First-principles data

r2SCAN run on cadmium diarsenide(001) slab (space group P4_12_12, No. 92), 10.3 Å film finished: EA = 3.4 eV